formula	space group	method	V/N [Å³/atom]
Cr2ZnN	R3m	DFT-r2SCAN	11.5
Al5Ga5Zn2	C2/m	DFT-r2SCAN	17.2
Mg8Sn	I4/mmm	DFT-r2SCAN	22.6
Br4MnTl	P-1	r2SCAN+U+rVV10	30.4